With HSE, we obtain for NdRh2Cd (space group Pmma) (remark: doubtful: it includes the strain energy of another functional's geometry) a ΔHf of -0.55 eV atom⁻¹.
With r2SCAN-L, we obtain for Y2CoCrO6 (space group R-3) (remark: doubtful: it includes the strain energy of another functional's geometry) a ΔHf of -2.77 eV atom⁻¹.
With WC, we obtain for Fe3Mn2 (space group I4/mmm) a net magnetic moment μ of 1.64 μB per atom.
Calculations on scheelite-type YVO4 (space group I41/a) (-1.2% biaxial strain in the (100) plane) with WC yield a theoretical minimum direct energy gap of 2.841 eV. As measured, unstrained YVO4 (I41/amd) has a band gap of 3.5 eV (host of activated phosphor).
Calculations on V2Fe3Pt3 (space group Pmmm) with GGA-PBEsol (remark: doubtful) yield a ΔHf of -0.37 eV atom⁻¹.
Calculations on C22H24Te4 (space group P-1) with r2SCAN+rVV10 (remark: doubtful) yield a harmonic mean of the directional hole effective masses of 3.850 m_e.
Calculations on C5H7N3O3 (space group P2_1/c) (at 2 GPa) with HSE06+D3(BJ) yield a theoretical VBM–CBM gap of 2.94 eV.
With GGA-PBEsol, we obtain for Pb2Zn4SSe5 (space group P3m1) a conduction-band effective mass of 1.00 m_e.
With GGA-PBEsol, we obtain for Cr4FeAl2O (space group P-3m1) a D_calc of 6.256 g/cc, a ⟨dNN⟩ of 2.323 Å, an a of 2.610 Å, a lattice constant c of 15.01 Å and an average distance from the Cr site to its first coordination shell of 2.456 Å.
With evGW@r2SCAN, we obtain for orthorhombic barium silicide (+3.6% biaxial strain in the (100) plane) a theoretical VBM–CBM gap of 1.56 eV. As measured, unstrained BaSi2 (Pnma) has a band gap of 1.3 eV.
With N12, we obtain for Ag12CuIn3 (space group P4/mmm) a theoretical VBM–CBM gap of 0.00 eV.
Calculations on Pd6BiTe2 (space group I4mm) with GGA-PBEsol yield a minimum optical phonon frequency ω_min at the Γ point (imaginary modes negative) of 45.94 cm⁻¹.
With r²SCAN, we obtain for Y4CuAuZn2 (space group Pmm2) a density of states within about 0.2 eV of the Fermi energy of 0.633 states/eV per atom.
Calculations on dicalcium stannate (space group Pbam) (+3% biaxial strain in the (001) plane, other dimensions held) with HSE yield a ⟨dNN⟩ of 2.182 Å, a d_min(Ca–first shell) of 2.396 Å and a longest Ca–X distance (X = first-shell neighbor) of 2.852 Å.
Calculations on TaNbS (space group P4mm) with MS2 (remark: doubtful: it includes the strain energy of another functional's geometry) yield a ΔHf of -0.65 eV atom⁻¹.
With r²SCAN, we obtain for HgGe2SnSe4 (space group Cmmm) a D_calc of 6.782 g/cc, a ⟨dNN⟩ of 2.872 Å, an a of 8.095 Å, a b lattice parameter of 11.56 Å, a lattice constant c of 4.082 Å and a mean Se-site bond distance (CN = 6) of 2.880 Å.
Calculations on Bi4SSeTe4 (space group R3m) (-2% uniaxial strain along [11-20]) with r2SCAN+rVV10 yield an E_strained − E_unstrained of 2.450 meV atom⁻¹ and a uniaxial stress σ (positive in tension) of -1.207 GPa.
Calculations on Co4NiPt4Cu (space group Cm) (at 6 GPa) with HSE12s yield a theoretical VBM–CBM gap of 0.00 eV.
With GGA-PBEsol, we obtain for HfMnIr2Co2Ga2 (space group P-4m2) a ΔHf of -0.49 eV atom⁻¹.
Calculations on V6RhGa (space group Pm-3) with r²SCAN yield an average volume per atom of 13.4 A^3/atom.
With rVV10, we obtain for C3H5AuFN (space group P2_1/m) (remark: without LO-TO splitting) a highest-frequency Γ mode without LO–TO splitting of 3060 cm⁻¹.
Calculations on TiCo4Pt (space group F-43m) (-1% biaxial strain in the (111) plane) with PBEsol+DMFT yield a largest long-lived d-shell local moment in the paramagnetic state of 0.638 μ_B, a highest instantaneous on-site magnetic moment of the d electrons of 1.609 μ_B and a quasiparticle mass enhancement of 1.916.
Calculations on MnFe11Pt2Pd2 (space group Amm2) with GGA-PBEsol yield a ΔHf of 0.04 eV atom⁻¹.
With LDA, we obtain for Ir6CdAl5 (space group Cmmm) a density of states within about 0.4 eV of the Fermi energy of 0.174 states/eV per atom.
Calculations on Ti2MnRh2NiGa2 (space group P-4m2) with GGA-PBEsol yield a C33 of 278.4 GPa, a C44 of 111.8 GPa, a Voigt-Reuss-Hill Poisson ratio ν_VRH of 0.321, a polycrystalline longitudinal elastic wave velocity vl of 6.048 km s⁻¹, a vt (polycrystal) of 3.108 km s⁻¹ and an elastic Debye temperature θD of 440.2 K.
With GGA-PBEsol, we obtain for iron thiochromite (space group Fd-3m) (remark: not the ground state) a net magnetic moment μ of 1.19 μB per atom. As measured, it has a saturation moment per atom of 0.214 μB (spinel).
With rev-vdW-DF2, we obtain for YAl6BN8 (space group P3m1) a conduction-band effective mass of 1.56 m_e.
Calculations on SiSn (space group I-4) (-1.6% biaxial strain in the (001) plane) with evGW@r2SCAN yield a theoretical minimum direct energy gap of 1.297 eV.
Calculations on Al6N2P3Sb (space group Pm) with MACE-MPA-0 (machine-learned potential) yield a VRH shear modulus G of 36.80 GPa, an E_VRH of 97.63 GPa, a Voigt-Reuss-Hill Poisson ratio ν_VRH of 0.327, a polycrystalline longitudinal elastic wave velocity vl of 6.712 km s⁻¹, a vt (polycrystal) of 3.407 km s⁻¹ and an elastic Debye temperature θD of 436.6 K.
With TASK, we obtain for Y2Cu4Sb5 (space group I4/mmm) a theoretical VBM–CBM gap of 0.00 eV.
Calculations on BaSrP2F10 (space group Imm2) (on the lattice of BaSrB2F10) with GGA-PBEsol yield a harmonic mean of the directional hole effective masses of 2.188 m_e.
With PBEsol+DMFT, we obtain for La3RhS2 (space group I4/mmm) a largest long-lived d-shell local moment in the paramagnetic state of 0.039 μ_B, a highest instantaneous on-site magnetic moment of the d electrons of 1.170 μ_B and a quasiparticle mass enhancement of 1.013.